Relaxed structures from a DFT study of an ordered alloy with O on 1 of 16 Si sites in Si (Fd-3m); neutral Si15O cell of symmetry Imm2, in shear on (111) along [11-2]

They can include metastable forms, forms that only their symmetry keeps from distorting, and reference structures, such as a clean host or a free molecule. Many lattices were held, and may come from another functional.

The crystal with its guest (Si15O), relaxed in r2SCAN with the lattice free:
{"group": "R3m", "cell": {"a": 7.512, "c": 18.92}, "sites": [["O", "3a", 0, 0, 0.0212], ["Si", "3a", 0, 0, 0.3761], ["Si", "3a", 0, 0, 0.5001], ["Si", "3a", 0, 0, 0.8255], ["Si", "9b", 0.1689, 0.3379, 0.2136], ["Si", "9b", 0.1691, 0.3382, 0.3378], ["Si", "9b", 0.1746, 0.3491, 0.8322], ["Si", "9b", 0.1884, 0.3769, 0.7088]]}
